Calculated properties

pseudomorphic Mg on V(100), 3 monolayers by r2SCAN+rVV10 (remark: the slab's magnetism may be an artefact) -> WF 3.85 eV, nearest-neighbor distance from the first layer to substrate V 2.94 Å, magnitude of the Hirshfeld spin moment per top-layer atom 0.00 μ_B
the gas-phase reaction Hf(SiH3)(NMe2)3 → Hf(SiH3)(NMe2)2 + NMe2 by PBE0-D3(BJ) (remark: not checked against measurements) -> ΔH_diss(298 K) of the bond 404.6 kJ/mol, entropy of reaction at 298 K and 1 bar 214 J/(mol K)
hydroxylated wz-ZnO(10-10) (surface densities in nm⁻²: terminal OH 3.0, bridging OH 3.0, H2O 3.0), band of the symmetric O-H stretch of hydrogen-bonded OH2 bonded to Zn (4 modes per cell), simulation cell of 1.3 nm² by r2SCAN+rVV10 -> mean internuclear distance r of the bonds taking part in the stretch 1.004 Å, axial component of the bond's Cartesian interatomic force constant 32.2 eV/Å², HB length (H...O) 1.68 Å
Ru in P63/mmc, step along [-12-10] on the (10-10) surface, unreconstructed, terrace ending in a close pair of planes, one layer high, from the vicinal (30-31) surface with terraces 12.7 Å wide, lowest-energy edge termination in PBEsol, whose least coordinated atom is Ru with 8 neighbours by PBEsol -> decrease in step formation energy per step period upon structural relaxation 40 meV, number of extra broken bonds per step period relative to the terraces (3.15 Å cutoff) 1, period along the step edge 2.69 Å, height difference between adjacent terraces 2.33 Å